First-principles data

According to r²SCAN, In2Al5P3As4 in R3m (at 2 GPa) has a lattice parameter a of 4.001 Å, a length of lattice vector c of 68.83 Å, a ρ_calc of 3.953 g/cm³, an average distance from each atom to its closest neighbor of 2.426 Å, a min. Al–1NN distance of 2.338 Å and a longest Al–X distance (X = first-shell neighbor) of 2.447 Å.